Simulation summary

Compound & Case & Method & Remark & Result \\
\hline
hydroxylated α-cristobalite SiO$_2$(101) (single silanols, 4.9 OH/nm²) & C atom (in C2H7GaN; bonded to 2 H, C and Ga) of the adsorbed product of the step O-GaEt2* + NH3 → O-GaEt(NH2)* + C2H6 (earlier: GaEt3 binds at O-H and loses Et as C2H6), areal coverage of 0.61 per square nanometer & r2SCAN ΔSCF on r2SCAN+rVV10 geometries & its lab check passed, but had no case like this; the product may have lower forms & C 1s core ionization energy (relative to the vacuum level of the surface with no adsorbate, calibrated using one experimental peak) 289.95 eV \\
fluorinated (001)-oriented m-HfO$_2$ slab with 7.6 bridge-bonded F atoms per nm² & C atom (bonded to O and 2 C) of intact adsorbed hexafluoroacetylacetone (enol), areal coverage of 0.95 per square nanometer & r2SCAN ΔSCF on r2SCAN+rVV10 geometries & its lab check passed, but had no case like this; one of several forms of this termination; the surface is metastable, as it has a lower form; at best metastable, as a reacted form is lower & C 1s core ionization energy (relative to the vacuum level of the surface with no adsorbate, calibrated using one experimental peak) 292.33 eV \\
0.25 ML O(fcc)/Ir(111)-(2×2) & C atom (bonded to O and Co; one of 4 alike) of intact adsorbed dicobalt hexacarbonyl tert-butylacetylene, areal coverage of 0.98 per square nanometer & r2SCAN ΔSCF on r2SCAN+rVV10 geometries & its lab check passed, but had no case like this; at best metastable, as a reacted form is lower; a charge-transfer final state, so the main line may lie higher & BE(C 1s) relative to the Fermi edge with single-line experimental calibration 286.44 eV \\
MgO(100) (clean surface) & C atom (in a molecule with no bond to the surface; bonded to 3 C and Ru; one of 2 alike) of intact adsorbed Ru(EtCp)2, areal coverage of 0.71 per square nanometer & PBEsol ΔSCF on r2SCAN+rVV10 geometries & its lab check passed, but had no case like this & C 1s core ionization energy (relative to the vacuum level of the surface with no adsorbate, calibrated using one experimental peak) 289.43 eV \\
bare Ge(100), with buckled dimers (p(2×2)) & C atom (bonded to 3 H and C; one of 4 alike) of intact adsorbed SiH3(NiPr2), coverage 0.78 per nm² & r2SCAN ΔSCF on r2SCAN+rVV10 geometries & its lab check passed, but had no case like this & C 1s core ionization energy (relative to the vacuum level of the surface with no adsorbate, calibrated using one experimental peak) 290.10 eV \\
bare cubic TaN(100), distorted & C atom (bonded to H, C and S, and to Ta of the surface; one of 2 alike) of intact adsorbed thiophene, coverage 0.65 per nm² & RPBE ΔSCF on r2SCAN+rVV10 geometries & its lab check passed, but had no case like this; the thin slab distorts; the surface is metastable, as it has a lower form; the slab is probably too thin, so it may be 0.4 eV off & BE(C 1s) relative to the Fermi edge with single-line experimental calibration 284.62 eV \\
bare Mo(110) & C atom (bonded to O and 2 C, and to Mo of the surface; C-O 1.42 Å, C-C 1.47 to 1.51 Å, C-surface Mo 2.36 Å; one of 2 alike) of intact adsorbed Ru(acac)3, coverage 0.65 per nm² & r2SCAN ΔSCF on r2SCAN+rVV10 geometries & its lab check passed, but had no case like this; partly dissociated, with a bond stretched by over 18%; at best metastable, as a reacted form is lower & BE(C 1s) relative to the Fermi edge with single-line experimental calibration 285.43 eV \\
NH$_2$/H-terminated Si(100)-(2×1) (one of each per dimer, all NH$_2$ on the same side of the dimer row) & C atom (bonded to 3 H and C; one of 2 alike) of intact adsorbed AlMe2(OiPr), areal coverage of 0.85 per square nanometer & PBEsol ΔSCF on r2SCAN+rVV10 geometries & its lab check passed, but had no case like this & C 1s core ionization energy (relative to the vacuum level of the surface with no adsorbate, calibrated using one experimental peak) 288.78 eV \\